Simulation summary

Within r2SCAN, Cu4CoGe2S7 (C2) is found to have a heat of formation of -0.4 eV per atom.
Within r2SCAN, KZrF5 (P-1) is found to have a heat of formation of -3.8 eV per atom.
CsAuThTe3 (Cmcm, #63) was studied in r²SCAN+rVV10, where its heat of formation equals -1.2 eV per atom.
Within r2SCAN, Sc(BF4)3 (P63/m) is found to have a heat of formation of -3.3 eV per atom.
Ca8La (I4/mmm, #139) was studied in r2SCAN, where its heat of formation equals 0.0 eV per atom.
Within r2SCAN, NiRhZn6 (Fmmm, #69) is found to have a heat of formation of -0.2 eV per atom.
Sr2YGaS5 (Cmc21, #36) was studied in r2SCAN, where its heat of formation equals -2.0 eV per atom.
Within r²SCAN+rVV10, Tl2HgSiS4 (I-42m, #121) is found to have a heat of formation of -0.6 eV per atom.
Mg7Pd2Zn2 (C2/m, #12) was studied in r2SCAN, where its heat of formation equals -0.3 eV per atom.
Within r2SCAN, Ca2Ni3PtAs4 (P-4m2, #115) is found to have a heat of formation of -0.7 eV per atom.
Within r2SCAN, RaIn2F8 (C2/m, #12) is found to have a heat of formation of -3.2 eV per atom.
Within r²SCAN+rVV10, Ag2MnAlSe4 (I-4, #82) is found to have a heat of formation of -0.6 eV per atom.